Calculated properties

compound, symmetry, method, remark, energy relative to the P63/mmc phase [meV per atom]
cubic SrTiO3, Pm-3m, LDA (VWN), doubtful: it includes the strain energy of another functional's geometry, -54.82